Simulation summary

We ran DFT (PBEsol) on LiAgBi (P6̄m2, #187) and found that its heat of formation is -0.2 eV atom⁻¹. We ran r2SCAN meta-GGA on KBa2 (P63/mmc) and found that its heat of formation is 0.2 eV atom⁻¹. We ran r2SCAN+D4 on AuSiAs (R3m, #160) and found that its heat of formation is -0.1 eV atom⁻¹. When NaNbSiO₅ (Cc, #9) is calculated with r2SCAN meta-GGA, the heat of formation is -2.9 eV atom⁻¹.